SnF₄(001) facet, reaction Sn* + 4 F* + Hacac(g) → Sn vacancy + SnF3(acac)(g) + HF(g) at a top Sn atom (originally bonded to 6 F), cell area 1.65 nm² by HSE06-D3(BJ)//r²SCAN+rVV10 (remark: r2SCAN+rVV10 missed its lab check on which materials etch) -> ΔE_rxn per atom removed (overall reaction) 3.58 eV
β-ZrF4(100), reaction Zr* + 4 F* + CF3COOH(g) → Zr vacancy + ZrF3(CF3COO)(g) + HF(g) at a top Zr atom (originally bonded to 6 F), 1.54 nm² cell by r²SCAN+rVV10 (remark: this method missed its lab check on which materials etch) -> ΔE_rxn per atom removed (overall reaction) 3.71 eV
fluorinated α-phase Al₂O₃(0001) with 10.2 F per square nanometre, reaction Al* + 3 F* + TMEDA(g) → Al vacancy + AlF3(TMEDA)(g) (TMEDA = tetramethylethylenediamine) at a top Al atom (originally bonded to 3 F and 3 O), rebuilt surface structure, A_cell = 1.37 nm² by rev-vdW-DF2//r²SCAN+rVV10 (remark: not checked against measurements; the starting site has a lower form; the surface has many rebuilt forms, and lower ones may exist) -> ΔE_rxn per atom removed (overall reaction) 2.03 eV
fluorine-passivated wurtzite ZnO(101̄0) with 11.9 fluorine atoms per nm², reaction Zn* + 2 F* + C2H6(g) → Zn vacancy + ZnF(C2H5)(g) + HF(g) at a top Zn atom (originally bonded to 4 F and 1 O), cell area 1.34 nm² by RPBE//r²SCAN+rVV10 (remark: r2SCAN+rVV10 missed its lab check on which materials etch; the surface is metastable, as it has a lower form) -> ΔE_rxn per atom removed (overall reaction) 2.08 eV
InF₃(011̄2) facet, reaction In* + 3 F* + 2 PMe3(g) → In vacancy + InF3(PMe3)2(g) at a top In atom (originally bonded to 6 F), cell area 1.17 nm² by ωB97M-V//r²SCAN+rVV10 (remark: not checked against measurements) -> ΔE_rxn per atom removed (overall reaction) 2.24 eV
CoCl₂(101̄4) carrying one additional CoCl₂ formula unit, reaction Co* + 2 Cl* + 2 H(Me2amd)(g) → Co(Me2amd)2(g) + 2 HCl(g) (Me2amd = N,N'-dimethylacetamidinate) at the added Co atom (originally bonded to 4 Cl), cell area 1.49 nm² by rev-vdW-DF2//r²SCAN+rVV10 (remark: r2SCAN+rVV10 missed its lab check on which materials etch; another spin state is close in energy; its electronic state is in doubt) -> ΔE_rxn per atom removed (overall reaction) 1.34 eV
bulk ZnF2 in P42/mnm, etch reaction ZnF2(s) + 2 H(Me2amd)(g) → Zn(Me2amd)2(g) + 2 HF(g) (Me2amd = N,N'-dimethylacetamidinate) by ωB97M-V//r²SCAN+rVV10 (remark: only r2SCAN+rVV10 has a lab check's verdict) -> ΔE_rxn per atom removed (overall reaction) 2.70 eV
fluorinated bixbyite In₂O₃(111) with 3.4 F/nm², reaction In* + 3 F* + 3 Hacac(g) → In vacancy + In(acac)3(g) + 3 HF(g) at a top In atom (originally bonded to 3 O and 3 F), cell area 1.78 nm² by ωB97M-V//r²SCAN+rVV10 (remark: r2SCAN+rVV10 missed its lab check on which materials etch) -> ΔE_rxn per atom removed (overall reaction) 4.87 eV
F-terminated m-ZrO₂(1̄11) (18.0 F nm⁻²), reaction Zr* + 4 F* + C2H6(g) → Zr vacancy + ZrF3(C2H5)(g) + HF(g) at a top Zr atom (originally bonded to already come out onto the surface, 6.4 Å from its site, and has 6 F), rebuilt surface structure, A_cell = 1.33 nm² by RPBE//r²SCAN+rVV10 (remark: r2SCAN+rVV10 missed its lab check on which materials etch; the surface has many rebuilt forms, and lower ones may exist; the surface is metastable, as it has a lower form) -> ΔE_rxn per atom removed (overall reaction) 3.32 eV
α-AlF3(11-20), reaction Al* + 3 F* + 3 HCl(g) → Al vacancy + AlCl3(g) + 3 HF(g) at a top Al atom (originally bonded to 5 F), 1.39 nm² cell by ωB97M-V//r²SCAN+rVV10 (remark: r2SCAN+rVV10 missed its lab check on which materials etch) -> ΔE_rxn per atom removed (overall reaction) 4.71 eV
GaF₃(011̄2) carrying one additional GaF₃ formula unit, reaction Ga* + 3 F* + 2 Al(CH3)3(g) → GaF(CH3)2(g) + 2 AlF(CH3)2(g) at the added Ga atom (originally bonded to 6 F), cell area 2.01 nm² by HSE06-D3(BJ)//r²SCAN+rVV10 (remark: r2SCAN+rVV10 missed its lab check on which materials etch) -> ΔE_rxn per atom removed (overall reaction) -0.18 eV
Y₂O₃ bulk in Ia-3, etch reaction 1/2 Y2O3(s) + 3 HCOOH(g) → Y(HCOO)3(g) + 1.5 H2O(g) by HSE06-D3(BJ)//r²SCAN+rVV10 (remark: only r2SCAN+rVV10 has a lab check's verdict) -> ΔE_rxn per atom removed (overall reaction) 0.69 eV